Q: What does DFT-HSE06 give for AlNbO₄ (aluminium niobate) (space group Cmmm) ([100] axis strained uniaxially by +1.5%)?
A: The mean atomic volume is 10.4 A^3/atom.

When SnSe2 (P-3m1) is measured, a = 3.81, c = 6.14 Å (single crystal) and the density is 6.01 g/cm³ (trigonal).
Q: What does r2SCAN+D3(BJ) give for 1T-SnSe2 (space group P-3m1)?
A: The unit cell dimension a is 3.826 Å, the cell length c is 6.222 Å, the ρ is 5.825 g/cm³, the average nearest-neighbor distance is 2.712 Å, the minimum first-shell coordination distance d_min of Se is 2.712 Å and the distance from Se to its farthest first-shell neighbor is 2.712 Å.